IrCp(CO)2/NH₃ thermal ALD process for Ir on Ir(100), doses: 10 Pa for 2 s then 100 Pa for 10 s, with 5 s purges by a mean-field microkinetic model on optB88-vdW//rev-vdW-DF2 (worse than guessing on published processes) (remark: this model missed its lab check; the precursor already loosens a ligand as it lands; the model has no sink for the precursor's carbon, so any that stays limits growth; self-limited growth, with solid C favoured) → net Ir loading per cycle at T = 400 °C 1.0 atoms/nm²